First-principles data

At the optB88-vdW//r²SCAN+rVV10 level, the reaction Ru(tmm)(CO)3 → Ru(tmm)(CO)2* + CO* (Ru(tmm)(CO)3 = tricarbonyl(trimethylenemethane)ruthenium) at a full inhibitor layer of pyrrole (bound by pyrrole → C4H4N* + ½ H2; 3.9 per nm²), less one molecule per cell, on TiN (100), bare (1.78 nm² cell) (remark: not checked against measurements; the inhibitors move aside, over an unknown barrier) shows a reaction energy (from the separated reactants to the adsorbed products) of -0.02 eV.

At the rev-vdW-DF2//r²SCAN+rVV10 level, the reaction Si-H* + SiH3(NiPr2) → Si-SiH3* + HNiPr2 (ligand exchange on a hydrogen-ended surface) on hydrogen-terminated (100) surface of Si₀.₅Ge₀.₅ (2×1 reconstruction, one H per dimer atom) (1.22 nm² cell) (remark: not checked against measurements; one random arrangement of the alloy; the by-product is still bonded) shows a reaction energy (from the separated reactants to the adsorbed products, before desorption) of 0.00 eV and a desorption energy of the gaseous product of -0.05 eV.

According to ωB97M-V//r²SCAN+rVV10, the reaction [C11H19O2]* + HfCp(NMe2)3 → NMe2* + [C11H19O2]Hf(C5H5)(NMe2)2* (HfCp(NMe2)3 = (cyclopentadienyl)tris(dimethylamido)hafnium) at a full inhibitor layer of 2,2,6,6-tetramethyl-3,5-heptanedione (enol) (bound by Hthd + OH* → C11H19O2* + H2O; 1.7 per nm²), less one molecule per cell, on amorphous HfO₂ with 6.7 OH/nm² (1.19 nm² cell) (remark: not checked against measurements; a product has no bond to the surface, and might desorb; one patch of a glass that a learned potential made) has a reaction energy (from the separated reactants to the adsorbed products) of -0.65 eV.

According to RPBE//rev-vdW-DF2, H loss from SiH₂N(C(CH₃)(NCH₃))(CH₃)* to give SiHN(C(CH₃)(NCH₃))(CH₃)* + H* on the Ni(111) facet (remark: not checked against measurements) has a reaction energy (each species adsorbed separately) of -0.24 eV.

According to rev-vdW-DF2, CH₃CH(CH₃)O* dissociation to CH₃C(CH₃)O* + H* at the (0001) surface of ruthenium (remark: not checked against measurements) has a reaction energy (each species adsorbed separately) of 0.11 eV.

According to r²SCAN+rVV10, the reaction HfCl4 → HfCl3* + Cl* at a full inhibitor layer of bis(dimethylamino)dimethylsilane (bound by SiMe2(NMe2)2 → SiC6H17N2* + ½ H2; 1.2 per nm²), less one molecule per cell, on pristine Pt(111) (1.67 nm² cell) (remark: not checked against measurements) has a reaction energy (from the separated reactants to the adsorbed products) of -2.32 eV.

According to rev-vdW-DF2, the reaction MoO2I2* → MoO2I* + I* on Mo(321) (remark: this method puts whole depositions too far uphill) has a reaction energy (each species adsorbed separately) of -0.19 eV.

At the ωB97M-V//r²SCAN+rVV10 level, the reaction SiMe3(OMe) → SiMe3* + OMe* (SiMe3(OMe) = methoxytrimethylsilane) on amorphous Al₂O₃ with 7.2 OH/nm² (1.11 nm² cell) (remark: not checked against measurements; one patch of a glass that a learned potential made; the product is barely a minimum; the slab has a lower form) shows a reaction energy (from the separated reactants to the adsorbed products) of -0.13 eV.

According to optB88-vdW//rev-vdW-DF2, the reaction Ni(acac)2* + H* → Ni(acac)* + Hacac* on Al/Ni-terminated NiAl(110) (Hacac: acetylacetone (enol), acac: acetylacetonate) (remark: this method puts whole depositions too far uphill) has a reaction energy (each species adsorbed separately) of 0.30 eV.

According to optB88-vdW//rev-vdW-DF2, SiBrCl₂* → SiCl₂* + Br* on the Si-terminated tetragonal MoSi₂(112) surface (remark: not checked against measurements) has a reaction energy (each species adsorbed separately) of -0.30 eV.

According to r²SCAN+rVV10//rev-vdW-DF2, the surface reaction between IrF₆* and BH₂* giving IrF₅* and BH₂F* on iridium (211) (remark: this method puts whole depositions too far uphill; a bond is so stretched that an adsorbate may be little more than its pieces) has a reaction energy (each species adsorbed separately) of -1.62 eV.

According to r²SCAN+rVV10//rev-vdW-DF2, the reaction Ir(EtCp)(cod)* + H* → Ir(cod)* + EtCpH* on Al/Ir-terminated IrAl(110) (EtCpH: 1-ethylcyclopentadiene, cod: 1,5-cyclooctadiene) (remark: this method puts whole depositions too far uphill) has a reaction energy (each species adsorbed separately) of -2.29 eV.

At the r²SCAN+rVV10//rev-vdW-DF2 level, CH₃C(C)CH* dissociation into CH₃CCH* and C* on the Al/Co-terminated CoAl(110) surface (remark: not checked against measurements; the slab's lower magnetic state isn't used) shows a reaction energy (each species adsorbed separately) of -0.74 eV.

According to RPBE//rev-vdW-DF2, the dissociation of adsorbed Mo(OH)Cl₂ into adsorbed Mo(OH)Cl and Cl on Mo/N-terminated β-Mo₂N(001) (remark: this method puts whole depositions too far uphill) has a reaction energy (each species adsorbed separately) of -0.18 eV.

According to optB88-vdW//rev-vdW-DF2, the reaction TiF₂* + H* → TiF* + HF* on the Si/Ti-terminated Ti₅Si₃(0001) surface (remark: this method puts whole depositions too far uphill; the program warned about an electronic state) has a reaction energy (each species adsorbed separately) of 3.15 eV.

According to rev-vdW-DF2//r²SCAN+rVV10, the reaction MoCl4* + H2 → MoHCl3* + HCl on Cu2O(100) with 5.6 bridging OH per nm² (a model of copper's native oxide), carrying the product of O-H* + MoCl5 → O-MoCl4* + HCl (1.43 nm² cell) (remark: not checked against measurements) has a reaction energy (from the separated reactants to the adsorbed products) of 1.07 eV, a reaction energy (from the separated reactants to the separated products) of 1.31 eV and a desorption energy of the gaseous product of 0.24 eV.